Calculated properties

Task: estimate the HSE06 result for Ba2CoAgC [P4/mmm].
Answer: calculated band gap 0.0 eV

Task: estimate the optB88-vdW result for Ag₂Y [No. 139].
Answer: volume 22 Å³/atom

Q: What does optB88-vdW give for Br₂CaCdO₂Pb [No. 8]?
A: The calculated direct band gap is 2.925 eV.

Q: What does r²SCAN give for Al₃C [No. 166]?
A: The resistivity–mean free path product in the basal plane is 10.07 10⁻¹⁶ Ω m² and the ρλ product along [001] is 14.31 10⁻¹⁶ Ω m².

Q: What does r²SCAN+D3(BJ) give for GaInN₄Y₂ [No. 38]?
A: The direction-averaged hole mass mh (harmonic mean) is 1.689 m_0 and the highest zone-center phonon frequency of the computed cell is 603.8 cm-1.

Task: estimate the HSE06 result for Ag₄GeSiTe₆ [No. 8].
Answer: formation enthalpy -0.1 eV/atom

Q: What does r²SCAN give for LiSrP [P-6m2] (-2.4% biaxial strain in the (11-20) plane)?
A: The volume is 22 Å³/atom.

Task: estimate the PBEsol result for Ba₃P₂ [No. 164].
Answer: min. optical phonon freq. at Γ (imag. as negative) 68.13 cm-1

Q: What does HSE06 give for MgZnSi2Sb3P [P1] (-0.8% uniaxial strain along [001])?
A: The calculated band gap is 1.2 eV.

Q: What does LDA (VWN) give for AsLa₂Sb [No. 123]?
A: The calculated band gap is 0.0 eV.

Task: estimate the LDA result for ZrTiPbO2 [Cmcm].
Answer: magnetic moment 0.0 Bohr magnetons per atom

Q: What does r²SCAN give for IrCuMg4 [P4/mmm]?
A: The calculated band gap is 0.0 eV.